With r2SCAN, we obtain for ZnO (zinc(II) oxide) in P6₃mc (wurtzite phase, tensile loading in the [0001] direction under 4 GPa constant confining pressure, remaining stresses relaxed, stress and strain measured from the hydrostatically compressed state) an interatomic distance of the most elongated Zn-O neighbor pair at 12.5% strain in tension of 2.028 Å, an interatomic distance of the most elongated Zn-O neighbor pair at 15% strain in tension of 2.064 Å, an interatomic distance of the most elongated Zn-O neighbor pair at 17.5% strain in tension of 2.111 Å, an interatomic distance of the most elongated Zn-O neighbor pair at 18.8% strain in tension of 2.156 Å, an interatomic distance of the most elongated Zn-O neighbor pair at 20% strain in tension of 2.204 Å and an interatomic distance of the most elongated Zn-O neighbor pair at 21.2% strain in tension of 2.277 Å.